Calculated properties

compound & symmetry & system & functional & remark & result \\
\hline
gaseous Co(SiCl3) & - & name: (trichlorosilyl)cobalt & ωB97X-D3(BJ) & - & zero-point energy 0.163 eV; lowest vibrational frequency in the harmonic approximation 83 cm-1; highest vibrational frequency in the harmonic approximation 548 cm-1 \\
monoclinic InGaZnO$_{4}$ (indium gallium zinc oxide) & #10 & Va$_{\mathrm{O}}$-Va$_{\mathrm{O}}$ complex, with its cations ordered, on the O site with 2 Ga + 2 Zn neighbours at a mean 1.99 Å and the O site with 2 Ga + 2 Zn neighbours at a mean 1.99 Å, net spin 1 μB at charge +1 and 0 μB at charge 0, in a metastable form at charge +1 & DFT-HSE06 & one charge is never the lowest (negative U); such values missed their lab check & reorganisation energy λ for q = +1, starting at the q = 0 equilibrium geometry 1.05 eV; S$_{HR}$ in charge state +1, from the geometry of charge state 0 63; accepting-mode phonon energy ħΩ for charge state +1, along the +1/0 configuration coordinate 13 meV; reorganisation energy λ for q = 0, starting at the q = +1 equilibrium geometry 1.05 eV; S$_{HR}$ in charge state 0, from the geometry of charge state +1 56; accepting-mode phonon energy ħΩ for charge state 0, along the +1/0 configuration coordinate 15 meV \\
α-cristobalite SiO$_{2}$(101) surface with 4.9 single silanol groups per nm² & - & Mg atom (in C5H5Mg; bonded to 5 C, and to 2 O of the surface) of the adsorbed product of the step O-H* + MgCp2 → O-Mg(C5H5)* + CpH, coverage 0.61 per nm² & HSE06 ΔSCF on r²SCAN+rVV10 geometries & not checked against measurements; the product may have lower forms & core-level Mg 2p3/2 binding-energy shift (relative to Mg bonded to 10 C in gaseous MgCp2) -0.10 eV \\
cyclo[C(CHCH$_{3}$)CHCHCHCH](ads) + O(ads) → cyclo[C(CHCH$_{2}$)CHCHCHCH](ads) + OH(ads) on Ni(111) & - & - & r²SCAN+rVV10//rev-vdW-DF2 & the same calculation in rev-vdW-DF2 missed its lab check & activation energy relative to the separately adsorbed reactants 0.89 eV \\
gaseous SiH2Cl & - & name: chlorosilyl radical & binary-encounter-Bethe (BEB) theory on Hartree-Fock orbitals with an ωB97M-V threshold & not checked against measurements & ⟨σ$_{ion}$ v⟩ for Maxwellian electrons at kT_e = 2 eV 2.6e-16 m³/s; ⟨σ$_{ion}$ v⟩ for Maxwellian electrons at kT_e = 3 eV 1.9e-15 m³/s; ⟨σ$_{ion}$ v⟩ for Maxwellian electrons at kT_e = 5 eV 1.1e-14 m³/s; ⟨σ$_{ion}$ v⟩ for Maxwellian electrons at kT_e = 10 eV 5.6e-14 m³/s \\
amorphous HfO$_{2}$ surface with an F coverage of 6.7 nm⁻² & - & reaction HfH3* + F* + SiH4(g) → HfH4* + SiH3F(g) at a top Hf atom (originally bonded to 5 F and 1 O), 1.19 nm² cell & r²SCAN+rVV10 & not checked against measurements; one patch of a glass that a learned potential made; the surface is metastable, as it has a lower form & ligand uptake energy (negative = exothermic) 1.09 eV \\
WSi2 & - & step along [1-10] on the (110) surface, C11b structure, unreconstructed, one layer high, from the vicinal (3 3 -2) surface with terraces 11.7 Å wide, lowest-energy edge termination in PBEsol at midway chemical potentials, whose least coordinated atom is Si with 5 neighbours, with 1 more Si atom per period than the crystal and its terraces would have, for the W atom with 9 neighbours within 3.13 Å & DFT-PBEsol & - & outward displacement from the bulk position normal to the vicinal surface -0.05 Å; average change from bulk in the lengths of bonds to neighboring atoms -1.0 %; centroid of the occupied d-projected DOS with respect to E$_{F}$ -2.61 eV \\
perovskite BaZrO3 with 4 Ca for Ba in 8 formula units & - & one quasi-random cell, stress-free, space group Pm, pseudocubic axes a ≤ b ≤ c, single domain at 0 K and fixed strain & DFT-PBEsol & not checked against measurements; the perovskite cell's tilts and polarity may come from its cation order; the cell is polar, so this may be a frozen ferroelectric's response & ε$_{r}$ along b between E = −1 and +1 MV/cm 57.7; b-axis induced polarization at E = 1 MV/cm (stiffer bias polarity) 4.96 μC cm⁻²; dielectric energy density at 1 MV/cm applied in the less easily polarised sense of the b axis 2.53 J/cm³; P(1 MV/cm) − P(0) along the softer sense of b 5.08 μC cm⁻²; stored energy density at 1 MV/cm along the b axis for the softer field polarity 2.62 J/cm³ \\